Simulation summary

Imm2 Cu2GeTe3(101) on P63/mmc MoTe2(0001); r2SCAN+rVV10; closest atomic contact across the interface 2.59 Å; interface dipole 0.0460 eV
MoTe2(0001) [P63/mmc]/BeS(111)A [F-43m], fit 2; r2SCAN+rVV10 with HSE06 band edges; valence band offset of the film with respect to the substrate 0.685 eV; conduction band offset of the film with respect to the substrate -2.19 eV
(011)-oriented Ca3Hg surface [No. 62]; r2SCAN; WF 2.84 eV
P63/mmc Tc(10-11) on I4/m Ga2Te5(101); r2SCAN+rVV10; closest atomic contact across the interface 2.55 Å; interface dipole -0.132 eV
BAs(110) [F-43m]/Ag3PS4(100) [Pmn21], fit 2; r2SCAN+rVV10 with HSE06 band edges; valence band offset of the film with respect to the substrate 1.17 eV; conduction band offset of the film with respect to the substrate 0.626 eV
PbF2(110) [Fm-3m]/AgGaS2(101) [I-42d]; r2SCAN+rVV10 with HSE06 band edges; valence band offset of the film with respect to the substrate -2.32 eV; conduction band offset of the film with respect to the substrate 0.842 eV
BaTe(100) [Fm-3m] on Si(100) [Fd-3m]; r2SCAN+rVV10; work of separation 0.671 J m-2; closest atomic contact across the interface 2.61 Å; interface dipole -1.71 eV
PbHf0.75Sn0.25O3/La0.5Y0.5ScO3 on LaScO3(001); a dielectric-dependent hybrid + SOC; valence band offset of the first layer with respect to the second layer 0.632 eV; computed band gap of the first layer 3.54 eV; computed band gap of the second layer 6.18 eV
(102)-oriented chalcopyrite As2MgSi surface; r2SCAN+rVV10; γ_surf 0.87 J m-2
Pd4S(001) [P-421c] deposited on RbHgF3(100) [Pm-3m]; r2SCAN+rVV10 with HSE06 band edges (remark: this method failed a lab check: a barrier's change between two metals on one substrate); Schottky barrier Φ_n 0.424 eV; Schottky barrier Φ_p 1.80 eV
BaCu2O2(001) [I41/amd]/SrO(100) [Fm-3m]; r2SCAN+rVV10 with HSE06 band edges; valence band offset of the film with respect to the substrate 1.61 eV; conduction band offset of the film with respect to the substrate -0.578 eV
Si2Se [Cmcm]; HSE06; computed band gap 0.50 eV
Pm-3m VTc(111) on P63/mmc GaSe(0001); r2SCAN+rVV10 with HSE06 band edges (remark: this method failed a lab check: a barrier's change between two metals on one substrate); Schottky barrier Φ_n 0.758 eV; Schottky barrier Φ_p 1.04 eV
Nb(110) [Im-3m] on Zr3N4(101) [Pnma]; r2SCAN+rVV10 (remark: this method failed a lab check: work of separation); work of separation 2.65 J m-2
R-3c InF3(10-14) on I4/mmm Ba2HfS4(001); r2SCAN+rVV10 with HSE06 band edges; valence band offset of the film with respect to the substrate -4.27 eV; conduction band offset of the film with respect to the substrate 0.544 eV
TaSe3(10-1) [P21/m] on RbLuO2(0001) [R-3m]; r2SCAN+rVV10; closest atomic contact across the interface 3.45 Å; interface dipole 3.65 eV
Im-3m Na(110) on F-43m TiPtGe(110); r2SCAN+rVV10 with HSE06 band edges (remark: this method failed a lab check: a barrier's change between two metals on one substrate); Schottky barrier Φ_n 1.22 eV; Schottky barrier Φ_p 0.285 eV
CSn3Zr5 [No. 193]; r2SCAN; bulk elastic modulus 120 GPa
MoP2(010) [Cmc21] on Cu(111) [Fm-3m], fit 3; r2SCAN+rVV10; work of separation 2.25 J m-2; closest atomic contact across the interface 2.17 Å; contact potential -0.0401 eV
ZnWO4(110) [P2/c]/CsGeI3(11-20) [R3m]; r2SCAN+rVV10 with HSE06 band edges; valence band offset of the film with respect to the substrate -3.54 eV; conduction band offset of the film with respect to the substrate -0.258 eV
NbSe2(0001) [P63/mmc] on Ge2As2Te5(0001) [P-3m1]; r2SCAN+rVV10 (remark: this method failed a lab check: work of separation); work of separation 0.369 J m-2
Au(111) [Fm-3m] on Cu2ZnGeSe4(103) [I-42m]; r2SCAN+rVV10; closest atomic contact across the interface 2.50 Å; interface dipole 0.314 eV
Au(111) [Fm-3m] on CaNb2O6(100) [Pbcn]; r2SCAN+rVV10; closest atomic contact across the interface 3.15 Å; interface dipole 1.46 eV
Ru3Ta on an a-ZrO2 substrate; r2SCAN (remark: a learned potential made the glass); work function Φ of the detached electrode 4.31 eV; work of separation with slabs frozen at the interface geometry 2.65 J m-2